Ba2InO3Br (space group P4/nmm) by HSE06 -> calculated band gap Eg 3.26 eV